Simulation summary

According to r2SCAN, orthorhombic Co₂AcSi₂ (Pnma, #62) has a mass density of 7.56 g/cm3, an energy above the convex hull of competing phases of 92 meV/atom, an E_coh of 4.95 eV atom⁻¹ and a density of states at the Fermi energy of 0.55 per eV per atom.
According to r²SCAN+rVV10, CsRbNi15In13Sb4 (R3m) has a net spin moment of 0.00 Bohr magnetons per atom.
According to BEEF-vdW, on RPBE's structures, the orthorhombic GaAu₂Sc(001) surface (Amm2, #38) (slab: large) has a BEEF-vdW hydrogen adsorption energy E_ads of -0.15 eV, a BEEF-vdW sulfur adsorption energy E_ads of -1.06 eV and a BEEF-vdW adsorption energy of H relative to that of S of 0.91 eV.
At the r²SCAN+rVV10 level, the tetragonal Be₅Sb₂Te₄(101) surface (I4₁/amd, #141) shows an E_surf of 0.65 J/m2.
At the r2SCAN level, the orthorhombic SnPbY₂Ge₂(001) surface (Pmmn, #59) shows an E_surf of 0.26 J/m2.
At the r2SCAN level, tetragonal VLi₃S₄ (I-42m, #121) shows an incompressibility of 32 GPa.
At the r2SCAN level, triclinic Ti₁₂Zn₅MgO₃₀ (P1, #1) shows an incompressibility of 180 GPa.
At the PBEsol level, the orthorhombic TiSeS(001) surface (Pnma, #62) shows a work function Φ of 5.54 eV.
At the r2SCAN level, the orthorhombic GaZr₃(100) surface (Pmma, #51) shows a work function Φ of 3.76 eV.
According to r²SCAN, against HSE06's band edges, Fe incorporated on the Ga sublattice in orthorhombic Ga₂Ca₂O₅ (Ima2, #46) has a donor ionisation energy (EC − ED) of 2.55 eV, a min(ET − EV, EC − ET) for the deepest defect level of 1.47 eV and an acceptor energy level EA measured from the top of the valence band of 3.44 eV.
According to G₀W₀@r²SCAN (with r²SCAN's spin-orbit coupling added), orthorhombic VRb₃OSe₃ (Pnma, #62) has a calculated G0W0+SOC direct band gap of 3.36 eV and a calculated difference between the direct and fundamental band gaps (G0W0+SOC) of 0.06 eV.
At the r2SCAN level, FeB-type NiY (elements: metals) (remark: another defect is cheaper) shows a lowest E_f (antisite pair) of 4.22 eV.